Simulation summary

DFT (PBEsol) predicts that the band of the rock of CH3 bonded to N (the higher in wavenumber of 2 such; one mode per cell) at the reacting site after the step O-HfCl3* + Me2NNH2 → O-HfCl2(NHNMe2)* + HCl (earlier: HfCl4 binds at O-H and loses Cl as HCl) on (101)-oriented alpha-cristobalite SiO2 with 4.9 Q3 Si-OH surface sites per nm² (1.6 nm² per periodic cell) (remark: not checked against measurements; the product may have lower forms; rough, from few k-points) has a per-cell infrared absorption intensity summed over x and y in the surface plane of 2.1 km/mol.
rev-vdW-DF2 gives the band of the scissor of GeH2 bonded to C and Si (mixed with the rock of CH3 bonded to Ge; one mode per cell) at the reacting site after the step GeH3CH3(g) → GeH2CH3* + H* (at the two atoms of one dimer (bare Si and bare Si)) on adsorbate-free Si(001)-(2x1) (2.4 nm² per periodic cell) (remark: not checked against measurements; the product may have lower forms) an I_IR per cell (E ⊥ surface) of 0.1 km/mol.
r²SCAN+rVV10 gives the band of the skeletal bend at C bonded to O, two Ru and W (mixed with the skeletal bend at C bonded to O and W; skeletal bend at W bonded to five C and four Ru; the highest in wavenumber of 3 such; one mode per cell) at the reacting site after the step W(CO)6 → W(CO)5* + CO* on Ru(0001) (clean) (1.0 nm² per periodic cell) (remark: not checked against measurements; the product may have lower forms) an I_IR per cell (E ⊥ surface) of 17 km/mol.
DFT (PBEsol) predicts that the band of the scissor of NH2 bonded to Si (4 modes per cell) at the reacting site after the step N-H* + HfCl4 → N-HfCl3* + HCl on (10-10)-oriented β-Si3N4 with 4.5 NH2 and 4.5 NH surface species per nm² (1.3 nm² per periodic cell) (remark: not checked against measurements; the product may have lower forms; rough, from few k-points) has a per-cell infrared absorption intensity summed over x and y in the surface plane of 42 km/mol.
DFT (PBEsol) predicts that the band of the bend of OH bonded to In and Zn (the higher in wavenumber of 2 such; one mode per cell) at the reacting site before the step O-H* + O-SiH2(NEt2)* → (O)2SiH2* + HNEt2 (earlier: SiH2(NEt2)2 binds at O-H and loses NEt2 as HNEt2) on amorphous InGaZnO4 surface with 6.9 OH groups per nm² (1.2 nm² per periodic cell) (remark: not checked against measurements; one small patch, and a learned potential made the glass; rough, from few k-points) has a per-cell infrared absorption intensity summed over x and y in the surface plane of 130 km/mol.
DFT (PBEsol) predicts that the band of the Al-O stretch of OH bonded to two Al (mixed with the antisymmetric Si-C stretch of CH3 bonded to Si; 2 modes per cell) at the reacting site before the step O-H* + O-SiMe2(NMe2)* → (O)2SiMe2* + HNMe2 (earlier: SiMe2(NMe2)2 binds at O-H and loses NMe2 as HNMe2) on hydroxylated α-Al2O3(0001) surface with 15.3 bridging OH groups per nm² (1.4 nm² per periodic cell) (remark: not checked against measurements; rough, from few k-points) has a per-cell infrared absorption intensity summed over x and y in the surface plane of 78 km/mol.